Computed values

When C substituting for O, with H added, near the a-HfO₂/a-In₃GaZn₂O₈ interface (6.4 Å deep in a-In₃GaZn₂O₈, measured from interface 2) is calculated with TASK (remark: one site in one model; one charge is only metastable; the passivant doesn't stay bonded at the defect; includes a wider rearrangement of the stack; the same calculation in HSE06 missed its lab check), the transition level above valence band of amorphous In3GaZn2O8 (+5/+4) is 3.41 eV.
We ran TASK on C substituting for O, with H added, near the a-Al₂O₃/a-In₃GaZn₂O₈ interface (0.3 Å deep in a-Al₂O₃, measured from interface 1) (remark: one site in one model; one charge is only metastable; the glass itself may hold the carrier; includes a wider rearrangement of the stack; its depth differs with its charge; the same calculation in HSE06 missed its lab check) and found that its transition level above valence band of amorphous In3GaZn2O8 (+3/-1) is 2.09 eV and its transition level above valence band of amorphous In3GaZn2O8 (+1/0) is 2.31 eV.